Calculations on NiPd<sub>3</sub>Au<sub>2</sub>Sn<sub>8</sub> (space group Pm) with DFT (r2SCAN) yield a density of states within about 0.4 eV of the Fermi level of 0.350 states/eV per atom. With DFT (PBEsol), we obtain for ZnV<sub>2</sub>Se<sub>4</sub> (space group C2/m) (+1.5% isotropic strain within the (001) plane) a volume of 18 Å³/atom.